Computed values

[VASP (HSE06 single points, Freysoldt)] threefold vacancy beside Sr in HfO2 at Δμ(O) = −2 eV: correlation energy (U) = 0.981 eV, E_b = 1.96 eV